First-principles data

SnSi3Te8 (space group C2) was studied in PBEsol, where its V/N equals 33.6 A^3/atom.